Calculated properties

Compound; Symmetry; System; Method; Remark; Result
WC-type niobium(III) nitride; -; (11-20) facet, slab thickness = 4.4 Å; PBE; -; density of states within about 0.2 eV of the Fermi energy 0.928 states/eV per atom
orthorhombic Hf2Ta3C5 (hafnium tantalum carbide); Immm; -; PBEsol; -; density of states within about 0.2 eV of the Fermi energy 0.297 states/eV per atom
tetragonal TiMo4 intermetallic; I4/m; (110) facet, slab thickness = 15.0 Å; LDA; -; density of states within about 0.2 eV of the Fermi energy 0.781 states/eV per atom
cubic Ni3In intermetallic; Pm-3m; (111) facet, slab thickness = 4.3 Å; PBE; -; "density of states within about 0.2 eV of the Fermi energy 1.292 states/eV per atom; spin polarization ratio near the Fermi energy -65.85 %; largest on-site spin moment 0.434 μ_B"
HfSi; P63/mmc; (10-10) surface, 6.4 Å film; PW91; doubtful; density of states within about 0.2 eV of the Fermi energy 0.310 states/eV per atom
hexagonal As2 Hf3 S3; P-62m; -; PW91; -; density of states within about 0.2 eV of the Fermi energy 0.158 states/eV per atom
rhombohedral NiAg intermetallic; R-3m; (10-10) facet, slab thickness = 4.7 Å; LDA; -; density of states within about 0.2 eV of the Fermi energy 1.427 states/eV per atom
VMoAs2; P-3m1; (10-10) surface, 5.7 Å film; LDA; -; density of states within about 0.2 eV of the Fermi energy 0.906 states/eV per atom
tetragonal ordered Mg0.5Hg0.5S; P4/mmm; -; r2SCAN; -; "density of states within about 0.2 eV of the Fermi energy 0.189 states/eV per atom; average band velocity magnitude at EF 5.128 10⁵ m/s"
tetragonal HfZr2N3 (hafnium zirconium nitride); I4/mmm; (001) facet, slab thickness = 20.6 Å; WC; -; density of states within about 0.2 eV of the Fermi energy 0.342 states/eV per atom
monoclinic AgAl3 intermetallic; C2/m; (010) facet, slab thickness = 5.9 Å; PW91; -; density of states within about 0.2 eV of the Fermi energy 0.612 states/eV per atom
beta-H2CoO2; -; atomically thin sheet, 2 monolayers; rev-vdW-DF2; -; "density of states within about 0.2 eV of the Fermi energy 0.884 states/eV per atom; spin polarization ratio near the Fermi energy -99.85 %; largest on-site spin moment 2.608 μ_B"
hexagonal LiHg3 intermetallic; P63/mmc; (0001) facet, slab thickness = 7.1 Å; optB86b-vdW; -; density of states within about 0.2 eV of the Fermi energy 0.399 states/eV per atom
TaRe; Cmmm; (100) surface, 9.4 Å film; LDA; -; density of states within about 0.2 eV of the Fermi energy 0.882 states/eV per atom
TaMoS4; C2/m; sheet, 2 layers; PBE; -; density of states within about 0.2 eV of the Fermi energy 0.458 states/eV per atom
tetragonal Zr2Ag intermetallic; I4/mmm; (001) facet, slab thickness = 12.1 Å; LDA; -; density of states within about 0.2 eV of the Fermi energy 1.455 states/eV per atom
fcc Ir; Fm-3m; (110) surface, 12.2 Å film; PBEsol; -; density of states within about 0.2 eV of the Fermi energy 1.254 states/eV per atom
tetragonal Cu2TlSe2 (copper thallium selenide); I4/mmm; -; r2SCAN; -; density of states within about 0.2 eV of the Fermi energy 0.464 states/eV per atom
rhombohedral Li4MgHg2Ge (lithium magnesium mercury germanide); R3m; (11-20) facet, slab thickness = 4.6 Å; r²SCAN+SOC; -; density of states within about 0.2 eV of the Fermi energy 0.335 states/eV per atom
trigonal Co2Ni intermetallic; P-3m1; (0001) facet, slab thickness = 18.0 Å; LDA; -; "density of states within about 0.2 eV of the Fermi energy 1.097 states/eV per atom; spin polarization ratio near the Fermi energy -71.22 %; largest on-site spin moment 1.771 μ_B"
orthorhombic ordered Zr0.5Ti0.5Si2; F222; (110) facet, slab thickness = 6.4 Å; PBEsol; -; density of states within about 0.2 eV of the Fermi energy 0.558 states/eV per atom
monoclinic CrNbS4 (chromium niobium sulfide); Cm; -; PBE+D3(BJ); -; "density of states within about 0.2 eV of the Fermi energy 0.497 states/eV per atom; spin polarization ratio near the Fermi energy -33.18 %; largest on-site spin moment 0.414 μ_B"
tetragonal C1 N1 Nb1 Ti1; P4/mmm; (110) facet, slab thickness = 4.4 Å; PBEsol; -; density of states within about 0.2 eV of the Fermi energy 0.414 states/eV per atom
monoclinic TiSnS4 (titanium tin sulfide); C2/m; atomically thin sheet, 1L; rev-vdW-DF2; -; density of states within about 0.2 eV of the Fermi energy 0.133 states/eV per atom
MnFe3; Cmmm; (010) surface, 3.9 Å film; optB88-vdW; doubtful; "density of states within about 0.2 eV of the Fermi energy 0.999 states/eV per atom; spin polarization ratio near the Fermi energy -19.84 %; largest on-site spin moment 2.616 μ_B"
Y2C; -; (11-20) film, about 7 Å thick, with Sc for the outermost Y; PBEsol; -; density of states within about 0.2 eV of the Fermi energy 1.053 states/eV per atom
Ca3Au; Pnma; (010) surface, 4.9 Å film; PBEsol; doubtful; density of states within about 0.2 eV of the Fermi energy 0.845 states/eV per atom
LiCd intermetallic; -; (111) surface slab, ~8 Å thick, outermost Cd replaced by Zn; PBE; -; density of states within about 0.2 eV of the Fermi energy 0.470 states/eV per atom
MgZn2-type ZrRu2; -; (10-10) facet, slab thickness = 4.4 Å; PBE; -; density of states within about 0.2 eV of the Fermi energy 1.453 states/eV per atom
trigonal MnFeNi intermetallic; P3m1; (11-20) facet, slab thickness = 4.9 Å; PBEsol; doubtful; density of states within about 0.2 eV of the Fermi energy 1.741 states/eV per atom
cubic Mn3Si (trimanganese silicide); Fm-3m; (110) facet, slab thickness = 7.9 Å; PBEsol; doubtful: the run may have ended in a false, metastable or unconverged electronic or spin state; "density of states within about 0.2 eV of the Fermi energy 1.119 states/eV per atom; spin polarization ratio near the Fermi energy 9.96 %; largest on-site spin moment 1.841 μ_B"
NiTe (nickel monotelluride); -; (10-10) surface slab, ~14 Å thick, outermost Te replaced by S; LDA; -; density of states within about 0.2 eV of the Fermi energy 0.684 states/eV per atom